DFT-r2SCAN gives the (10-10) surface of AuCoS2 [R-3m] (9.6 Å film) a theoretical bandgap of 0.00 eV. DFT-HSE06 predicts that In on the Al site (site 1 of 4) in rhombohedral AgAl7 intermetallic [R-3m] (substituted fraction x = 1/28) has an average DOS within approximately ±0.4 eV of the Fermi level of 0.320 states/eV per atom. DFT-r2SCAN gives a (10-10)-oriented surface of hexagonal scandium palladium silicide (Sc6PdSi2) [P-62m] (thickness t = 18.9 Å) an average DOS within approximately ±0.2 eV of the Fermi level of 1.283 states/eV per atom. DFT (LDA) predicts that a (100)-oriented monoclinic Ga5P3As2 surface [C2] (thickness t = 17.5 Å) (remark: doubtful: it includes the strain energy of another functional's geometry) has a surface formation energy of 1.30 J/m². DFT-r2SCAN predicts that a neutral native Sr interstitial in rhombohedral SrPd2In intermetallic [R-3m] (32-atom simulation cell) has an average DOS within approximately ±0.4 eV of the Fermi level of 0.450 states/eV per atom. BEEF-vdW gives tetragonal SrCa3Ag8Al8 intermetallic [I4mm] (remark: doubtful: it includes the strain energy of another functional's geometry) a formation energy from the elements of -0.18 eV/atom. DFT-PBEsol gives the (100) surface of In3Ga2Te3Se2 [I4/mmm] (8.3 Å film) a theoretical bandgap of 0.00 eV. DFT-r2SCAN predicts that orthorhombic Cu2GeSeTe2 [Cmc2_1] has a unit cell dimension a of 12.44 Å, a unit-cell parameter b of 7.091 Å and a unit-cell edge length c of 6.809 Å. DFT-r2SCAN gives a (11-20)-oriented surface of rhombohedral titanium iron cobalt antimonide (Ti2FeCoSb2) [R3m] (thickness t = 8.2 Å) (remark: doubtful) an ionisation energy of 4.24 eV. DFT-r2SCAN predicts that Pt substituting for Ni in Y2NiZn [Fm-3m] (1 in 8) has an average DOS within approximately ±0.4 eV of the Fermi level of 0.635 states/eV per atom. DFT-r2SCAN gives Ni on the Fe site in tetragonal iron aluminum germanide (FeAlGe) [P4_2/mmc] (substituted fraction x = 1/8) an energy of substitution of -0.79 eV. DFT (LDA) gives a (0001)-oriented surface of hexagonal Zr3In intermetallic [P6_3/mmc] (thickness t = 10.3 Å) an average DOS within approximately ±0.2 eV of the Fermi level of 1.553 states/eV per atom. r2SCAN+SOC gives the neutral Mo vacancy in tetragonal HfTiMoCu intermetallic [P4mm] (32-atom cell, μi = μi(pure element)) (remark: doubtful: it includes the strain energy of another functional's geometry) an E_f of 2.10 eV. r2SCAN+rVV10 predicts that CsAuF6 [R-3m] has a formation energy from the elements of -1.74 eV/atom. WC gives tetragonal Sr2CoMoO6 (remark: not the ground state) an average DOS within approximately ±0.4 eV of the Fermi level of 0.328 states/eV per atom, a spin polarisation in the vicinity of the Fermi level of -79.31 % and a largest single-site spin moment (m_max) of 2.599 Bohr magnetons. DFT-HSE06 gives tetragonal CaMgAgGaSe4 [I-4] a theoretical bandgap of 2.41 eV. DFT-r2SCAN predicts that a neutral Al antisite on the Ga site in monoclinic indium gallium aluminum arsenide (InGa2AlAs4) [C2/m] (32-atom cell, μi = μi(pure element)) (remark: doubtful: it includes the strain energy of another functional's geometry) has an E_f of -0.55 eV. DFT (LDA) gives the (001) surface of NbRh [P2/m] (18.0 Å film) (remark: doubtful: it includes the strain energy of another functional's geometry) a surface formation energy of 2.55 J/m². HISS gives orthorhombic calcium tin telluride (Ca2SnTe3) [Immm] a me* of 0.13 m0. DFT-HSE06 predicts that a neutral Rh antisite on the Ni site in tetragonal Rh3Ni intermetallic [I4/mmm] (32-atom simulation cell) has an average DOS within approximately ±0.4 eV of the Fermi level of 0.647 states/eV per atom, a spin polarisation in the vicinity of the Fermi level of -7.57 %, a net spin magnetisation per cell of 14.56 Bohr magnetons and a largest single-site spin moment (m_max) of 1.393 Bohr magnetons. DFT-r2SCAN gives Te on the At site in tetragonal Fr2LiYAt6 [I4/mmm] (substituted fraction x = 1/18) a net spin magnetisation per cell of 1 Bohr magnetons and a largest single-site spin moment (m_max) of 0.470 Bohr magnetons. r2SCAN+rVV10 predicts that the (010) surface of Hg3STe2 [Imm2] (13.4 Å film) has an electron affinity of 4.74 eV. r2SCAN+SOC predicts that triclinic Ca5In intermetallic [P-1] has an average DOS within approximately ±0.4 eV of the Fermi level of 0.821 states/eV per atom. r2SCAN+D3(BJ)-ATM predicts that a (110)-oriented surface of tetragonal Ba3Mg4La intermetallic [P4/mmm] (thickness t = 14.6 Å) has a WF of 2.61 eV. MACE-MPA-0 (machine-learned potential) gives NiAgCu2 [R3m] (remark: without LO-TO splitting) a highest Γ-point phonon frequency of 251 cm^-1. When KH4F5 (I41/a) is measured, a = 6.384, c = 13.227 Å (scheelite type, single crystal, single-crystal X-ray diffraction). DFT-HSE06 gives KH4F5 [I41/a] (remark: doubtful: two programs disagree under PBEsol) a unit-cell edge length c of 13.19 Å. HSE12 predicts that Zr2Pd9Cu [P4/mmm] has an average DOS within approximately ±0.4 eV of the Fermi level of 0.333 states/eV per atom. DFT (LDA) gives CuIn6Sb2 [P-62m] an average DOS within approximately ±0.2 eV of the Fermi level of 0.471 states/eV per atom. r2SCAN+D4 predicts that a (010)-oriented surface of orthorhombic cadmium zinc sulfide (Cd2ZnS3) [Pmn2_1] (thickness t = 12.1 Å) has a surface formation energy of 0.59 J/m². DFT-r2SCAN gives O on the N site (site 3 of 3) in rhombohedral Ga4Al2N5P [R3] (substituted fraction x = 1/10) an energy of substitution of -0.75 eV. DFT-PBEsol gives a (110)-oriented surface of cubic HfCoNiIn intermetallic [F-43m] (thickness t = 4.4 Å) an average nearest-neighbor distance of 2.466 Å, a slab thickness d between the centres of the outermost atoms of 2.612 Å and a shortest nearest-neighbor distance of 2.376 Å. DFT-r2SCAN gives hexagonal Mg2PdGa3 intermetallic [P6_3/mmc] a unit cell dimension a of 5.234 Å and a unit-cell edge length c of 8.484 Å.